## tungsten disilicide, [3-31]-oriented step edge on the (110) face, C11b structure, unreconstructed, one layer high
r2SCAN+rVV10 on rescaled PBEsol geometries results
remark: this method missed its lab check
step formation energy per length (extrapolated to an isolated step from terraces 3.4 to 10.2 Å wide): 128.7 meV/Å